First-principles data

PET-MAD-S 1.6 (machine-learned potential) run on Li2AgAsSe3S (space group Cm) finished: transverse speed of sound in a polycrystal = 1.729 km/s, elastic Debye temperature = 202.5 K